Computed values

Sc5RbTe8 [C2/m] was studied in r²SCAN+rVV10 shifted to the HSE06 gap, where its refractive index at long wavelengths equals 3.05, its electronic permittivity equals 9.29, its refractive index at 589 nm equals 4.01, its birefringence at long wavelengths equals 0.159, its birefringence at 589 nm equals 0.490 and its onset of direct absorption at 1 per μm equals 1.45 eV.
Within r²SCAN+rVV10, Bi2Sr2O2Te3 [C2/m] is found to have a mean electron mass of 0.35 electron masses.